DFT results

sapphire (Al2O3), Mo(i) by r2SCAN with HSE06 band edges (remark: a lower state may be missing; a further charge may be stable; the carriers may be the host's own; a charge may not be stable) -> most positive stable charge 6 e
surface reaction CH2N(a) → CH2(a) + N(a) on the Si termination of HfSi(210) (unit cell axes b < c < a) by r2SCAN+rVV10//rev-vdW-DF2 (remark: not checked against measurements) -> reaction energy with each species adsorbed separately -0.58 eV
Hf0.5Zr0.5O2 (polar orthorhombic Pca2₁) doped with Gd on 6.25% of the cation sublattice and charge-balanced by vacancies on 1.56% of O sites, one Hf15Zr15Gd2O63 quasi-random supercell as a single-domain (001) film, equibiaxial strain of -3%, Voigt axes set with 1 on the long axis and 3 on the polarization vector counted from the fluorite structure by LDA (remark: not checked against measurements) -> piezoelectric modulus e31 -0.19 C/m2, piezoelectric modulus e32 -1.96 C/m2, piezoelectric modulus e15 0.14 C/m2, piezoelectric modulus e24 0.95 C/m2
Zr(NEtMe)4 adsorbed on TiN(111), with a full layer of O in the places of the next N, and H on one O in three, molecular adsorption, coverage 0.62 nm⁻² by r2SCAN+rVV10 (remark: an idealized termination; at best metastable, as a reacted form is lower in r2SCAN+rVV10) -> deformation energy of the surface 0.02 eV, adsorbate distortion energy 0.12 eV, adsorbate-surface interaction energy relative to the deformed fragments -1.28 eV, non-local dispersion part of the adsorption energy -0.83 eV
N on Si's site in free-standing monolayer MoSi2N4 by HSE -> stable charge state, max. 0.00 e, stable charge state, min. -1 e
wet-etch step in which HCl in water breaks the In-As bond of the InAs cluster model In(OH)2(H2O)-AsH2, 3 extra explicit H2O, [preassociated etchant] = 1 M, via initial coordination of the entering group to the metal by ωB97M-V/SMD//B3LYP-D4 (remark: this method missed its lab check; includes the metal's uptake of water; the metal may hold too few waters) -> product-complex free energy at 25 °C, referenced to the free reactants -17.1 kJ/mol
formation of Zn(SiH2Cl)Cl from ZnCl2 and SiH2 via gas-phase insertion by r2SCAN-D4//ωB97X-D3(BJ) -> ΔrH(298 K) -248.3 kJ/mol
D022 VAl3, D0_22 structure by RPBE (remark: not checked against measurements) -> areal ballistic conductance for transport normal to the (001) plane 0.115 ×10¹⁵ S/m², areal ballistic conductance for transport normal to the (100) plane 0.0861 ×10¹⁵ S/m², areal ballistic conductance for transport normal to the (110) plane 0.0828 ×10¹⁵ S/m², areal ballistic conductance for transport normal to the (101) plane 0.0949 ×10¹⁵ S/m², areal ballistic conductance for transport normal to the (111) plane 0.0891 ×10¹⁵ S/m², mean ballistic G/A, averaged over all planes 0.0985 ×10¹⁵ S/m²
β-Si3N4 (space group P6_3/m), As(Si), defects of charge +1 at 1×10²⁰ cm⁻³, no scattering by free electrons or holes, mean over crystal directions by PBEsol (partly with r2SCAN force constants) + T-matrix and Boltzmann transport (remark: the same calculation in r2SCAN missed its lab check on dopants that give free carriers; the defect's scattering is probably a little low; this method makes the pure crystal's conductivity far too high) -> LTC at room temperature with a 20 nm boundary MFP 18.3 W/(m K), LTC at room temperature with a 100 nm boundary MFP 36.9 W/(m K), LTC at room temperature with a 1000 nm boundary MFP 65.5 W/(m K)
hydroxyl-terminated monoclinic-phase HfO2(001) carrying 7.6 bridging OH groups per nm², after 7.6 OH groups per nm² were each replaced by one Br, reaction OH(surface) + HBr(g) → Br(surface) + H2O(g), cell area 1.05 nm² by RPBE//r2SCAN+rVV10 (remark: not checked against measurements) -> ΔEr averaged over coverage from 0 to this value 0.36 eV, mean ΔE_rxn from 5.7 nm⁻² up to this coverage 1.08 eV
cubic In2O3, nearest-neighbor H(i)–V(O) pair, defect charge +1, C1 point symmetry by HSE06 at r2SCAN's lattice (remark: the H fills the vacancy) -> defect bond length d_H-In (shortest) 2.058 angstrom
second transition state in the aqueous cleavage of the Si-O bond of Si(OH)3-OSn(OH)3 (a cluster model of a silicate of Sn) by HF2⁻, 3 further explicit waters, etchant at 1 mol/L, associative path; at this point: H transfer by B3LYP-D4/C-PCM -> Si–O distance to the leaving group 1.635 angstrom, imaginary frequency (absolute value) 648 cm^-1